Simulation summary

| compound | space group | observed | theory | result |
|---|---|---|---|---|
| Ba1 S4 Sn3 | Pm, No. 6 | - | r2SCAN+rVV10 | pressure derivative of the band gap -47.5 meV/GPa; theoretical volume deformation potential of the band gap aV 1.83 eV; theoretical volume deformation potential of the minimum direct band gap 1.43 eV; hydrostatic bulk modulus 38.5 GPa |
| Bi1 La1 O1 Se2 | P4/nmm, No. 129 | - | r2SCAN+rVV10 | pressure derivative of the band gap -34.9 meV/GPa; theoretical volume deformation potential of the band gap aV 2.08 eV; theoretical volume deformation potential of the minimum direct band gap 2.12 eV; hydrostatic bulk modulus 59.5 GPa |
| I3 Nb1 Se1 | C2/c, No. 15 | - | r2SCAN+rVV10 | pressure derivative of the band gap -43.5 meV/GPa; theoretical volume deformation potential of the band gap aV 0.69 eV; theoretical volume deformation potential of the minimum direct band gap 1.02 eV; hydrostatic bulk modulus 15.8 GPa |
| Cd1 Cl5 Cs3 | I4/mcm, No. 140 | - | r2SCAN+rVV10 | pressure derivative of the band gap 52.7 meV/GPa; theoretical volume deformation potential of the band gap aV -0.82 eV; theoretical volume deformation potential of the minimum direct band gap -0.82 eV; hydrostatic bulk modulus 15.6 GPa |
| As2 K4 Zn1 | R-3m, No. 166 | - | r2SCAN+rVV10 | pressure derivative of the band gap 128 meV/GPa; theoretical volume deformation potential of the band gap aV -2.27 eV; theoretical volume deformation potential of the minimum direct band gap -2.43 eV; hydrostatic bulk modulus 17.7 GPa |
| B2 In1 Nb1 O6 | Pmn21, No. 31 | - | r2SCAN | pressure derivative of the band gap -65.8 meV/GPa; theoretical volume deformation potential of the band gap aV 2.57 eV; theoretical volume deformation potential of the minimum direct band gap 2.57 eV; hydrostatic bulk modulus 39.0 GPa |
| CaIrO3-type NaNiF3 | - | - | r2SCAN+U | pressure derivative of the band gap 1.2 meV/GPa; theoretical volume deformation potential of the band gap aV -0.09 eV; theoretical volume deformation potential of the minimum direct band gap -0.35 eV; fractional change in magnetic moment per fractional change in volume 0.00; hydrostatic bulk modulus 75.7 GPa |
| Ca1 Ga2 O6 Sn1 | R-3, No. 148 | - | r2SCAN | pressure derivative of the band gap 48.4 meV/GPa; theoretical volume deformation potential of the band gap aV -5.38 eV; theoretical volume deformation potential of the minimum direct band gap -5.54 eV; hydrostatic bulk modulus 111 GPa |
| Ga1 Mo3 S8 V1 | R3m, No. 160 | - | r2SCAN | pressure derivative of the band gap 3.8 meV/GPa; theoretical volume deformation potential of the band gap aV -0.35 eV; theoretical volume deformation potential of the minimum direct band gap -0.35 eV; fractional change in magnetic moment per fractional change in volume 0.76; hydrostatic bulk modulus 92.7 GPa |
| Mn1 Sn1 Te4 Tl2 | I-42m, No. 121 | - | r2SCAN+rVV10 | pressure derivative of the band gap -167 meV/GPa; theoretical volume deformation potential of the band gap aV 4.45 eV; theoretical volume deformation potential of the minimum direct band gap 3.28 eV; fractional change in magnetic moment per fractional change in volume 0.07; hydrostatic bulk modulus 26.7 GPa |
| Nb1 O6 Ta1 Zn1 | P21212, No. 18 | - | r2SCAN | pressure derivative of the band gap -10.0 meV/GPa; theoretical volume deformation potential of the band gap aV 1.61 eV; theoretical volume deformation potential of the minimum direct band gap 1.29 eV; hydrostatic bulk modulus 161 GPa |
| Co1 O6 Ru1 Y2 | P21/c, No. 14 | - | r2SCAN+U | pressure derivative of the band gap -0.3 meV/GPa; theoretical volume deformation potential of the band gap aV 0.06 eV; theoretical volume deformation potential of the minimum direct band gap -0.10 eV; fractional change in magnetic moment per fractional change in volume 0.17; hydrostatic bulk modulus 179 GPa |
| Al1 F6 Sc1 | R-3, No. 148 | - | r2SCAN | pressure derivative of the band gap 187 meV/GPa; theoretical volume deformation potential of the band gap aV -3.05 eV; theoretical volume deformation potential of the minimum direct band gap -3.11 eV; hydrostatic bulk modulus 16.3 GPa |
| YAgTe2 | P-421m | - | r2SCAN+rVV10 | pressure derivative of the band gap -24.9 meV/GPa; theoretical volume deformation potential of the band gap aV 1.18 eV; theoretical volume deformation potential of the minimum direct band gap 1.08 eV; hydrostatic bulk modulus 47.2 GPa |
| SnO | I4/m | SnO (P4/nmm): bulk modulus = 35 GPa | r2SCAN+rVV10 | pressure derivative of the band gap -459 meV/GPa; theoretical volume deformation potential of the band gap aV 6.57 eV; theoretical volume deformation potential of the minimum direct band gap 6.68 eV; hydrostatic bulk modulus 14.3 GPa |
| N2 Na1 Ta1 | R-3m, No. 166 | - | r2SCAN | pressure derivative of the band gap -8.7 meV/GPa; theoretical volume deformation potential of the band gap aV 1.18 eV; theoretical volume deformation potential of the minimum direct band gap -1.03 eV; hydrostatic bulk modulus 136 GPa |